Q: What does PET-MAD-S 1.6 (machine-learned potential) give for InGaP$_{2}$ (No. 115) (in the InGaAs$_{2}$ lattice)?
A: The stiffness matrix element C44 is 45.42 GPa, the Poisson's ratio (Voigt–Reuss–Hill average) is 0.173, the longitudinal wave speed c$_{L}$ in a polycrystal is 4.809 km/s, the speed of sound (shear waves, polycrystal) is 3.024 km/s and the θ$_{D}$ from the mean sound velocity is 336.4 K.

Task: estimate the Stillinger-Weber (force field) result for CdZn$_{3}$S$_{2}$Se$_{2}$ (No. 156) (+2.4% uniaxial deformation along [1$\bar{1}$00]).
Answer: E$_{strained}$ − E$_{unstrained}$ 3.527 meV atom⁻¹ and applied uniaxial stress (σ > 0 for tension) 2.149 GPa